Computed values

Formula  Symmetry  Case  Method  Result
Ti8CuNi2Pt  I4/mmm  -  HSE06  E_f -0.36 eV atom⁻¹
MoO3  Pnna  neutral Li interstitial, 32-atom cell, Mo-rich  PBEsol  formation energy -2.54 eV
La2Rh3CuAl4  P-4m2  Ag on the Rh site (4-fold site), substituted fraction x = 1/12  PBEsol  density of states N(E) averaged over approximately E_F ± 0.4 eV 0.733 states/eV per atom
Y5Si3  P63/mcm  Zn substituting for Si, 1 in 12  HSE12  density of states N(E) averaged over approximately E_F ± 0.4 eV 0.397 states/eV per atom
gamma-MoC  P-6m2  Na on the Mo site, substituted fraction x = 1/18  PBEsol  density of states N(E) averaged over approximately E_F ± 0.4 eV 0.320 states/eV per atom
BeHg2PbS4  P-42m  -  PBEsol  median optical transition energy 4.013 eV
SrPdAuAs2  P4/nmm  (100) surface, film 8.9 angstroms in thickness  LDA  work function φ 4.31 eV
HfZr2N  R-3m  (11-20) surface, 4.8 Å film  r²SCAN  density of states N(E) averaged over approximately E_F ± 0.2 eV 0.935 states/eV per atom